Calculated properties

Calculations on Ni3Ge(100) (I4/mmm) (7.2 Å film) with HISS (remark: doubtful: it includes the strain energy of another functional's geometry) yield an E_surf of 2.05 J/m².
With r2SCAN+SOC, we obtain for Zr2PbC MAX phase (remark: doubtful: it includes the strain energy of another functional's geometry) a formation energy from the elements of -0.84 eV per atom.
With HSE06, we obtain for AuSn3Sb(100) (P21/c) (9.6 Å film) (remark: doubtful: it includes the strain energy of another functional's geometry) an E_surf of 0.30 J/m².
With AM05, we obtain for Pb substituting for Ga in RhCoZnGa (F-43m) (1 in 8) (remark: doubtful: it includes the strain energy of another functional's geometry) a substitution energy of 2.15 eV.
With r2SCAN, we obtain for Rh5CuAl6(001) (Immm) (12.8 Å film) a workfunction of 4.80 eV.
Calculations on Pb substituting for Ti (8-fold site) in Ti5Si3 (P63/mcm) (1 in 30) with r2SCAN+SOC yield an average DOS within approximately ±0.4 eV of the Fermi level of 0.675 states/eV per atom.
Calculations on the (100) surface of SrCrNiP2 (I-4m2) (11.4 Å film) with LDA yield a magnetic moment of 0.25 μB per atom.
Calculations on Mo substituting for Zn in chalcopyrite ZnSnP2 (I-42d) (1 in 8) with LDA (remark: doubtful: it includes the strain energy of another functional's geometry) yield a substitution energy of 1.77 eV.
With PBEsol, we obtain for Cu2NiAsS4(100) (I-42m) (5.2 Å film) a workfunction of 5.15 eV.
With WC, we obtain for Na incorporated on the Cd sublattice (Na_Cd) in rock-salt cadmium oxide (12.5% Na) an average DOS within approximately ±0.4 eV of the Fermi level of 0.548 states/eV per atom.
With v2-sregTM, we obtain for a substitutional Si impurity (Si_Rh) in rhodium (Fm-3m) (1 in 27) an average DOS within approximately ±0.4 eV of the Fermi level of 1.317 states/eV per atom.
With r2SCAN, we obtain for a neutral N monovacancy (V_N) in ordered Hg0.5Zn0.5C2N2S2 (P1) (28-atom cell, from the pure elements) a formation enthalpy of 2.67 eV.